DFT results

Formula, Symmetry, System, Functional, Remark, Result
Ni3Si, Pm-3m, "B interstitial migration, under 1 bar each of B2H6 and H2, as if the solution stayed dilute and no compound formed", r2SCAN+rVV10 + harmonic transition-state theory on rescaled r2SCAN geometries and vibrations, not checked against measurements, log10 of the permeability in atoms/(m s) (100 °C) -3.5
Cu, Fm-3m, "Cl migration by the interstitial mechanism, under 1 bar of Cl2, as if the solution stayed dilute and no compound formed", PBEsol + harmonic transition-state theory on rescaled r2SCAN geometries and vibrations, "not checked against measurements; the small cell strains the interstitial, raising its energy; the small cell strains the saddle, raising its energy", log10 of the permeability in atoms/(m s) (100 °C) -41.8; log10 of the permeability in atoms/(m s) (400 °C) -15.3; log10 of the permeability in atoms/(m s) (800 °C) -2.9
Fe, Im-3m, "H interstitial migration, ferromagnetic, no tunneling, under 1 bar of H2, as if the solution stayed dilute and no compound formed", r2SCAN + harmonic transition-state theory on rescaled RPBE geometries and vibrations, "the same calculation in RPBE missed its lab check on activation energies; rough, as the barrier is comparable to kT; this functional tends to overestimate metals' moments", log10 of the permeability in atoms/(m s) (100 °C) 17.0; log10 of the permeability in atoms/(m s) (400 °C) 18.0; log10 of the permeability in atoms/(m s) (800 °C) 18.5
TiAl3, I4/mmm, "C interstitial migration, in the fastest direction, nearly isotropic, under 1 bar each of CH4 and H2, as if the solution stayed dilute and no compound formed", PBEsol + harmonic transition-state theory on rescaled r2SCAN geometries and vibrations, not checked against measurements, log10 of the permeability in atoms/(m s) (100 °C) -18.3; log10 of the permeability in atoms/(m s) (400 °C) 2.4
TaC, Fm-3m, "B interstitial migration, under 1 bar each of B2H6 and H2, as if the solution stayed dilute and no compound formed", r2SCAN+rVV10 + harmonic transition-state theory on rescaled r2SCAN geometries and vibrations, not checked against measurements, log10 of the permeability in atoms/(m s) (100 °C) -42.1; log10 of the permeability in atoms/(m s) (400 °C) -11.0; log10 of the permeability in atoms/(m s) (800 °C) 3.5
Ti2N, P4_2/mnm, "F interstitial migration, in the fastest direction, along [001], under 1 bar each of HF and H2, as if the solution stayed dilute and no compound formed", r2SCAN + harmonic transition-state theory, not checked against measurements, log10 of the permeability in atoms/(m s) (100 °C) 16.5; log10 of the permeability in atoms/(m s) (400 °C) 16.8; log10 of the permeability in atoms/(m s) (800 °C) 17.1
Nb, Im-3m, "N migration by the interstitial mechanism, under 1 bar of N2, as if the solution stayed dilute and no compound formed", PBEsol + harmonic transition-state theory on rescaled r2SCAN geometries and vibrations, "the same calculation in r2SCAN missed its lab check on diffusivities; beyond the dilute limit, so only a formal value", log10 of the permeability in atoms/(m s) (100 °C) 35.3; log10 of the permeability in atoms/(m s) (400 °C) 27.6; log10 of the permeability in atoms/(m s) (800 °C) 24.2
Pd2Si, P-62m, "H interstitial migration, no tunneling, in the fastest direction, within the (001) plane, under 1 bar of H2, as if the solution stayed dilute and no compound formed", PBEsol + harmonic transition-state theory on rescaled r2SCAN geometries and vibrations, not checked against measurements, log10 of the permeability in atoms/(m s) (100 °C) 10.3; log10 of the permeability in atoms/(m s) (400 °C) 14.1; log10 of the permeability in atoms/(m s) (800 °C) 16.0
CuAl2, I4/mcm, "S interstitial migration, in the fastest direction, along [001], under 1 bar of S2, as if the solution stayed dilute and no compound formed", PBEsol + harmonic transition-state theory on rescaled r2SCAN geometries and vibrations, "not checked against measurements; beyond the dilute limit, so only a formal value", log10 of the permeability in atoms/(m s) (100 °C) 7.9
ZrN, Fm-3m, "Cl interstitial migration, at rest Cl takes a site of N and pushes that atom out, under 1 bar each of HCl and H2, as if the solution stayed dilute and no compound formed", r2SCAN+rVV10 + harmonic transition-state theory on rescaled r2SCAN geometries and vibrations, "not checked against measurements; the small cell strains the interstitial, raising its energy; the small cell strains the saddle, raising its energy", log10 of the permeability in atoms/(m s) (100 °C) -111.5; log10 of the permeability in atoms/(m s) (400 °C) -54.2; log10 of the permeability in atoms/(m s) (800 °C) -27.6
OsAl, Pm-3m, "F interstitial migration, under 1 bar each of HF and H2, as if the solution stayed dilute and no compound formed", r2SCAN + harmonic transition-state theory, not checked against measurements, log10 of the permeability in atoms/(m s) (100 °C) -41.0; log10 of the permeability in atoms/(m s) (400 °C) -14.7; log10 of the permeability in atoms/(m s) (800 °C) -2.5
TaN, P-6m2, "O migration by the interstitial mechanism, in the fastest direction, along [001], under 1 bar each of H2O and H2, as if the solution stayed dilute and no compound formed", r2SCAN+rVV10 + harmonic transition-state theory on rescaled r2SCAN geometries and vibrations, not checked against measurements; a lower path may have been missed, log10 of the permeability in atoms/(m s) (100 °C) -68.1; log10 of the permeability in atoms/(m s) (400 °C) -28.8; log10 of the permeability in atoms/(m s) (800 °C) -10.4